Simulation summary

- clean (110) facet of Mo, reaction Hf(NMe2)4 → Hf(NMe2)3* + NMe2* (Hf(NMe2)4 = tetrakis(dimethylamido)hafnium) at a full inhibitor layer of aniline (bound by aniline → C6H6N* + ½ H2; 2.6 per nm²), 1.54 nm² cell: optB88-vdW//r2SCAN+rVV10 (remark: not checked against measurements; from a constrained structure, not a true saddle) transition-state energy (relative to the separated reactants) 2.23 eV, activation barrier (from the adsorbed state) 3.26 eV, shift of the transition-state energy by the inhibitor (inhibited less uninhibited surface, each at its best site) 4.99 eV